Computed values

Task: estimate the transition-state theory on HSE06-D3(BJ)//r2SCAN+rVV10 result for the reaction Y-O-H* + Ti(OMe)4 → Y-O-Ti(OMe)3* + MeOH (next cycle's ligand exchange; following O-H* + YCp3 → O-Y(C5H5)2* + CpH and then O-Y(C5H5)2* + H2O → O-Y(C5H5)(OH)* + CpH and then O-Y(C5H5)(OH)* + H2O → O-Y(OH)2* + CpH; the grafted Y is bonded to three O and one OH of the surface) on α-cristobalite SiO₂(101) with a single-silanol surface concentration of 4.9 × 10¹⁴ cm⁻² (computational cell spanning 1.63 nm^2) (remark: r2SCAN+rVV10 missed its lab check on barriers; a surface group had already gained or lost an atom, unlike in the equation; the products lie above the transition state; the reference surface relaxed to a lower form; the starting fragment isn't quite the equation's).
Answer: base-10 log of the elementary-step rate constant, in s⁻¹, from the adsorbed initial state at 100 °C 1.5, base-10 log of the elementary-step rate constant, in s⁻¹, from the adsorbed initial state at 200 °C 3.9, base-10 log of the elementary-step rate constant, in s⁻¹, from the adsorbed initial state at 300 °C 5.4 and base-10 log of the elementary-step rate constant, in s⁻¹, from the adsorbed initial state at 400 °C 6.5